Computed values

Formula; Case; Method; Result
[In(C₄H₅NO₄)(H₂O)₄]⁺ cation in water; "capped trigonal prismatic, singlet, ligand bound by 1 amine N and 2 carboxyl O; ligand, in any protonation state: iminodiacetate"; B3LYP-D4/C-PCM with 12 explicit outer waters; "average bond distance between In and the carboxyl O of the ligand 2.223 angstrom; average distance from indium to the coordinated amino nitrogen 2.386 angstrom; mean In–O(water) bond distance 2.252 angstrom; hydrogen-bond number NHB (donor: solute, acceptor: outer waters) 8; number of hydrogen bonds accepted from outer-sphere water molecules 3"
[In(C₂H₃O₂)(OH)(H₂O)₄]⁺ cation in water; "octahedral, singlet, ligand bound by 1 carboxyl O; ligand, in any protonation state: acetate"; B3LYP-D4/C-PCM with 12 explicit outer waters; "average bond distance between In and the carboxyl O of the ligand 2.210 angstrom; ⟨r(In–OOH)⟩ 2.100 angstrom; mean In–O(water) bond distance 2.217 angstrom; hydrogen-bond number NHB (donor: solute, acceptor: outer waters) 7; number of hydrogen bonds accepted from outer-sphere water molecules 3"
aqueous [In(C10H12N2O8)(H2O)2]⁻; "dodecahedral, singlet, ligand bound by 2 amine N and 4 carboxyl O; ligand, in any protonation state: ethylenediaminetetraacetate"; B3LYP-D4/C-PCM with 12 explicit outer waters; "average bond distance between In and the carboxyl O of the ligand 2.251 angstrom; average distance from indium to the coordinated amino nitrogen 2.477 angstrom; mean In–O(water) bond distance 2.353 angstrom; hydrogen-bond number NHB (donor: solute, acceptor: outer waters) 4; number of hydrogen bonds accepted from outer-sphere water molecules 9"